Computed values

At the DFT-r2SCAN level, triclinic Cu4Mg2S2SbSi2Te5 (space group P1) (dopants on mutually distant sites) shows a shortest distance between the two Sb atoms of 5.941 Å.
At the DFT-PBEsol level, the (001) surface of In2HfCl2Br4 (space group C2/m) (6.0 Å film) shows an ionization energy of 6.33 eV.
According to SevenNet-l3i5 (machine-learned potential), S_O (3-fold site) in monoclinic Br2CaH2O2Pb (space group Cm) (on 1 of 8 sublattice sites) has a substitution energy of 2.92 eV.
At the TM level, MnNiSe2 (space group P-3m1) (remark: doubtful) shows a density of states within about 0.2 eV of the Fermi level of 0.113 states/eV per atom, a spin polarisation near the Fermi level of 91.17 % and a largest spin moment on one atom of 4.123 μB.
At the DFT-HSE06 level, neutral Ge_Al in trigonal Al3AuCa3Ge2 (space group P31m) (supercell size: 27 atoms) shows a density of states within about 0.4 eV of the Fermi level of 0.181 states/eV per atom.
At the DFT-r2SCAN level, Se_P in cubic PV3 (space group Pm-3n) (on 1 of 8 sublattice sites) shows a substitution energy of 1.45 eV.
At the AM05 level, an orthorhombic BiCaNa3Sb2Sr2(010) slab (space group Amm2) (film 13.9 angstroms in thickness) shows an ionization energy of 1.94 eV.
At the DFT-PBEsol level, a tetragonal PdRu4Si5(110) slab (space group P4/mmm) (film 6.2 angstroms in thickness) shows a density of states within about 0.2 eV of the Fermi level of 0.507 states/eV per atom.
At the HISS level, a (100) film of InAlO3 (about 10 Å thick (on the ordered crystal's own axes), with Se for the outermost O) shows an ionization energy of 6.67 eV.
At the DFT-r2SCAN level, Ta2B (space group I4/mcm) shows a density of states within about 0.4 eV of the Fermi level of 0.405 states/eV per atom.
According to v2-sregTM, Pu (space group Fddd) has a density of states within about 0.2 eV of the Fermi level of 2.055 states/eV per atom and a mean Fermi velocity of 2.480 10⁵ m/s.
At the DFT-HSE06 level, neutral Xe_i in BaOs4Sb12 skutterudite (34-atom supercell, elemental reference states) (remark: doubtful: it includes the strain energy of another functional's geometry) shows a formation energy of 7.41 eV.
According to MS-PBEl, a trigonal BeHSbSr(11-20) slab (space group P3m1) (film 4.2 angstroms in thickness) has an ionization energy of 4.26 eV.
According to MS-B86bl, the (100) surface of Cs2PbF2Cl2 (space group I4/mmm) (9.7 Å film) has a calculated smallest direct gap of 4.198 eV.
According to DFT-HSE06, Sb_Ge (5-fold site) in tetragonal Ge3LaNi (space group I4mm) (on 1 of 15 sublattice sites) has a density of states within about 0.4 eV of the Fermi level of 0.215 states/eV per atom.
At the DFT-PBEsol level, orthorhombic GaIr4La2Si3 (space group C222) shows a lattice constant a of 5.901 Å, a lattice constant b of 5.902 Å and a lattice constant c of 10.05 Å.
According to DFT-PBEsol, Sb substituting for P in Ni5InP (space group P4/mmm) (1 in 4) has a substitution energy of 2.53 eV.
According to DFT (LDA), orthorhombic Al3Pt (space group Pnma) has a calculated band gap of 0.00 eV.
According to DFT-PBEsol, a neutral C interstitial in Sc3Ga (space group Pm-3m) (32-atom cell, Sc-rich) has a formation energy of -1.97 eV.
At the HSE03 level, Ga_Sn (8-fold site) in tetragonal AgSn5Sr2 (space group I4mm) (on 1 of 20 sublattice sites) shows a density of states within about 0.4 eV of the Fermi level of 0.367 states/eV per atom.
According to M05, tetragonal BaS4SrTi (space group I4mm) has a calculated band gap of 1.35 eV.
At the PBEsol0 level, trigonal Ga4In2PSb5 (space group P3m1) (remark: doubtful) shows a calculated widest gap near the Fermi level of 0.464 eV and a calculated gap between filled and empty levels of 0.464 eV.
At the DFT-r2SCAN level, Li_Mg in tetragonal InMgNi2 (space group P4/mmm) (on 1 of 8 sublattice sites) shows a substitution energy of 0.41 eV.
According to MACE-MPA-0 (machine-learned potential), a neutral Ni vacancy (site 2 of 2) in PtNi6Sn (space group P-6m2) (24-atom cell, from the pure elements) has a formation energy of 0.88 eV.